MgScTi4Ni6 (I4/mmm)
functional: DFT (r2SCAN)
density ρ: 6.055 g/cm^3
mean distance to the closest neighbouring atom: 2.549 Å
a: 4.273 Å
c lattice constant: 18.41 Å
average distance d_avg from Sc to the 14 nearest atoms: 2.920 Å
average distance d_avg from Mg to the 14 nearest atoms: 2.906 Å